Simulation summary

rhombohedral ZnGeAsP (#160), evaluated at temperature T = 600 K | r²SCAN (remark: metallic, and in good metals electrons carry most of the heat; the lattice part leaves out scattering by electrons, so may be too high) | lattice thermal conductivity within one 100 nm grain (a): 6.7 W/(m K) | lattice thermal conductivity within one 100 nm grain (b): 6.7 W/(m K) | lattice thermal conductivity within one 100 nm grain (c): 3.3 W/(m K)
cubic SrCaAuBi (#216) | r2SCAN+rVV10 | isochoric specific heat at 298 K: 0.183 J/(g K)
YIrGe2 (Immm), holes | r2SCAN + spin-orbit coupling (remark: The undoped crystal's own electrons and holes change the coefficient by 10 μV/K or more up to 10²¹ per cm³ at 300 K, up to 10²¹ at 600 K and up to 10²¹ at 900 K, and the second set's often at heavier doping and lower temperature too. Those values, of which some even have their sign reversed, hang on the overlap, and on giving electrons and holes the same relaxation time. HSE06 gives these bands no gap) | Seebeck coefficient at 300 K (doping 1e+18 per cm³): -5 μV/K | Seebeck coefficient at 300 K (doping 1e+19 per cm³): -5 μV/K | Seebeck coefficient at 300 K (doping 1e+20 per cm³): -5 μV/K | Seebeck coefficient at 300 K (doping 1e+21 per cm³): -8 μV/K
hexagonal ordered W0.75Mo0.25SeS (#187), evaluated at temperature T = 600 K | r2SCAN+rVV10 | frequency below which heat is carried (50%): 93 cm-1 | frequency below which heat is carried (90%): 134 cm-1
monoclinic Ca2PtRhO6 (#12), evaluated at temperature T = 600 K | r²SCAN | frequency below which heat is carried in 100 nm grains (50%): 124 cm-1 | frequency below which heat is carried in 100 nm grains (90%): 328 cm-1
monoclinic SnSiF6 (#15) | r²SCAN | electronic permittivity: 2.56 | ionic permittivity: 16.4 | refractive index: 1.60 | birefringence: 0.035 | reflectance below the gap: 0.053 | electronic polarisability: 8.33 Å³ per formula unit
orthorhombic SrTb2O4 (#62), evaluated at temperature T = 600 K | r²SCAN | frequency below which heat is carried in 100 nm grains (50%): 68 cm-1 | frequency below which heat is carried in 100 nm grains (90%): 165 cm-1
orthorhombic Ti4N3 (#65) | r²SCAN | electron phonon coupling lambda: 0.45 | three lowest branches share of lambda: 28 % | superconducting temperature: 1.5 K | superconducting temperature anisotropic: 2.0 K | superconducting temperature by McMillan's formula: 1.7 K | superconducting temperature by Allen and Dynes formula: 1.8 K
Y4O4S3 (Amm2), holes | r2SCAN + spin-orbit coupling | highest power factor over relaxation time (300 K): 6.8 ×10¹⁰ W/(m K² s) | highest power factor over relaxation time (600 K): 17 ×10¹⁰ W/(m K² s) | highest power factor over relaxation time (900 K): 26 ×10¹⁰ W/(m K² s)
monoclinic YP3O9 (#9) | r²SCAN | spontaneous polarisation: 1.6 μC/cm² | switching barrier upper bound: 5.8 meV/atom | polar well depth upper bound: 5.8 meV/atom | ideal switching field upper bound: 68.9 MV/cm | non-polar reference's energy above the crystal: 5.8 meV/atom
cadmium thiogallate (CdGa2S4) | r²SCAN | rms displacement at 298 K (Cd, c): 0.136 Å | rms displacement at 298 K (Cd, perpendicular to c): 0.114 Å | rms displacement at 298 K (Ga, c): 0.100 Å | rms displacement at 298 K (Ga, perpendicular to c): 0.103 Å | rms displacement at 298 K (S, c): 0.108 Å | rms displacement at 298 K (S, perpendicular to c): 0.105 Å
ZnMnWO6 (P42nm) | r2SCAN+U | vibrational free energy (50 K): 72 meV/atom | vibrational free energy (100 K): 71 meV/atom | vibrational free energy (200 K): 64 meV/atom | vibrational free energy (298 K): 49 meV/atom | vibrational free energy (600 K): -30 meV/atom | vibrational free energy (1000 K): -189 meV/atom
triclinic AgCu3In4Te8 (#1) | r²SCAN | band edge's slope at 300 K (conduction edge at a fixed lattice): -0.12 meV/K | band edge's zero point shift (conduction edge at a fixed lattice): -10 meV | band edge's shift at 300 K (conduction edge at a fixed lattice): -41 meV
rhombohedral Rb2Zr(IO3)6 (#148), evaluated at temperature T = 300 K | r²SCAN | frequency below which heat is carried (50%): 33 cm-1 | frequency below which heat is carried (90%): 207 cm-1
SrLa2O4 (Fd-3m) | r²SCAN | static permittivity: 16.8
trigonal GaGeAsSe (#156), evaluated at temperature T = 600 K | r2SCAN+rVV10 | median speed (heat carriers along the best direction): 1.9 km/s | median lifetime (heat carriers along the best direction): 19 ps
Sr2YAgSe4 (P2/m) | r2SCAN+rVV10 (remark: without LO-TO splitting) | top optical phonon: 198 cm⁻¹
tetragonal BaNi2Sn2O7 (#139), evaluated at temperature T = 300 K | r2SCAN+U | cubic forces at classical thermal displacements percent of harmonic: 14 | four phonon percent of heat carrying phonons scattering: 10 | tunnelling percent of conductivity: 7
tetragonal ZnInAlS4 (#82) | r²SCAN | largest Pockels coefficient: 2.61 pm/V | largest n3r: 30.2 pm/V | largest n3r over the permittivity along the field: 3.60 pm/V
rhombohedral K3B6O10Br (#160), evaluated at temperature T = 600 K | r²SCAN | frequency below which heat is carried (50%): 77 cm-1 | frequency below which heat is carried (90%): 649 cm-1
tetragonal CdGa2SnAs4 (#121), evaluated at temperature T = 300 K | r2SCAN+rVV10 | frequency below which heat is carried in 100 nm grains (50%): 58 cm-1 | frequency below which heat is carried in 100 nm grains (90%): 133 cm-1
rhombohedral MgNi4O8 (#166) | r2SCAN+U | rms displacement along one axis at 298 K (Mg): 0.075 Å | rms displacement along one axis at 298 K (Ni): 0.058 Å | rms displacement along one axis at 298 K (O): 0.069 Å
rhombohedral KZr2(AsO4)3 (#167) | r²SCAN | highest phonon frequency: 1020 cm-1 | highest longitudinal phonon frequency at gamma: 1020 cm-1 | mean phonon frequency: 385 cm-1 | Debye temperature of the mean phonon frequency: 738 K | widest phonon gap: 316 cm-1 | zero point energy: 71.6 meV/atom
Ca3SbAs (Pmmn) | r2SCAN+rVV10 (remark: has imaginary modes; without LO-TO splitting) | top optical phonon: 261 cm⁻¹
orthorhombic LiTaO3 (#62), negative charge carriers (e⁻) | HSE06 + spin-orbit coupling | Seebeck coefficient at 300 K (doping 1e+18 per cm³): -500 μV/K | Seebeck coefficient at 300 K (doping 1e+19 per cm³): -305 μV/K | Seebeck coefficient at 300 K (doping 1e+20 per cm³): -130 μV/K | Seebeck coefficient at 300 K (doping 1e+21 per cm³): -34 μV/K
orthorhombic Ag5(AsO4)F2 (#38) | r2SCAN + spin-orbit coupling (remark: The undoped crystal's own electrons and holes change the coefficient by 10 μV/K or more up to 10²⁰ per cm³ at 300 K, up to 10²⁰ at 600 K and up to 10²¹ at 900 K, and the second set's often at heavier doping and lower temperature too. Those values, of which some even have their sign reversed, hang on the gap, and on giving electrons and holes the same relaxation time. r2SCAN usually makes a gap too narrow. HSE06 gives these bands a gap of 1.15 eV) | undoped Seebeck coefficient (300 K): -80 μV/K | undoped Seebeck coefficient (600 K): -69 μV/K | undoped Seebeck coefficient (900 K): -74 μV/K
chalcopyrite MgSiN2 (#122), evaluated at temperature T = 300 K | r²SCAN | lattice thermal conductivity: 63 W/(m K) | isotopically pure lattice thermal conductivity: 68 W/(m K) | lattice thermal conductivity in 100 nm grains: 29 W/(m K) | lattice thermal diffusivity: 27 mm²/s | isochoric heat capacity: 2.38 MJ/(m³ K) | heat capacity weighted anharmonic linewidth percent of frequency: 0.36 [measured: MgSiN2 (Pna21): thermal conductivity = 23 W/(m K) (ceramic, 300 K)]
BaSr3Ge2 (Pmc21) | r²SCAN (remark: signs depend on the cell's orientation) | piezoelectric strain coefficient (d15): 12.8 pC/N | piezoelectric strain coefficient (d24): -4.2 pC/N | piezoelectric strain coefficient (d31): 2.1 pC/N | piezoelectric strain coefficient (d32): -7.9 pC/N | piezoelectric strain coefficient (d33): 8.1 pC/N
ZnSnAsP (I212121) | r²SCAN | electron Frohlich coupling: 0.064 | electron polaron binding: 2.3 meV | electron polaron mass: 0.061 m_e | hole Frohlich coupling: 0.160 | hole polaron binding: 5.7 meV | mean longitudinal polar phonon: 36 meV
half-Heusler YAuSn (F-43m), at 300 K | r²SCAN | median free path (heat carriers): 78 nm | median speed (heat carriers): 2.1 km/s | median lifetime (heat carriers): 31 ps
tetragonal LaAuAl3 (#107) | r²SCAN | plasma energy: 4.2 eV | root mean square Fermi speed: 0.76 ×10⁶ m/s | coupling weighted logarithmic mean phonon energy: 16 meV | coupling weighted root mean square phonon energy: 22 meV | lambda times mean square phonon energy: 110 meV² | phonon energy below which half of lambda lies: 14 meV
cubic Sr2AlNbO6 (#225), hole-type charge carriers | r2SCAN + spin-orbit coupling | Seebeck coefficient at 900 K (doping 1e+18 per cm³): 841 μV/K | Seebeck coefficient at 900 K (doping 1e+19 per cm³): 642 μV/K | Seebeck coefficient at 900 K (doping 1e+20 per cm³): 444 μV/K | Seebeck coefficient at 900 K (doping 1e+21 per cm³): 248 μV/K